DFT results

formula; system; theory; remark; result
Si-for-Hf substitution at the (100)-plane 180° ferroelectric domain wall in o-phase (Pca2_1) HfO2; wall without tetragonal-mode reversal or polar-layer shift, moving with O kept inside its cation tetrahedron, one q = 0 defect per 51 Å² of wall, located at (0.5, 0, 0.5) in the non-polar parent cell; r²SCAN on r²SCAN+rVV10 geometries; "not checked against measurements; depends on the cell's width"; intrinsic domain-wall motion barrier (no defect) for the same wall area 0.321 eV
gaseous Ni(EtCp)⁻; triplet, anion of: (ethylcyclopentadienyl)nickel; PBE0-D3(BJ)//ωB97X-D3(BJ); "the singlet is spin-contaminated, so the true gap is probably about twice this; a ground state's spin is unsure"; singlet–triplet splitting ΔEST (singlet minus triplet, no ZPE) 0.13 eV
gaseous GaMeBr; name: bromo(methyl)gallium; r²SCAN-D4//ωB97X-D3(BJ); not checked against measurements; "vertical ionization potential 8.04 eV; adiabatic IP 6.97 eV; vertical electron affinity (VEA) 1.32 eV; adiabatic electron affinity Eea 1.83 eV; vertical detachment energy (VDE) of the anion 2.22 eV"
hydroxylated (-111) surface of monoclinic ZrO2 with 4.5 bridging OH groups per nm²; "N atom (in C12H33HfN4; bonded to H, 2 C and Hf; donating an H bond to O) of reacted Hf(NEtMe)4 (turned into C12H33HfN4 (with H from the slab, on O and Zr)), coverage 0.75 × 10¹⁴ cm⁻²"; PBEsol ΔSCF on r²SCAN+rVV10 geometries; "not checked against measurements; other products may be lower"; N 1s core-level shift relative to N bonded to 2 C and one Hf in gas-phase Hf(NEtMe)4 0.99 eV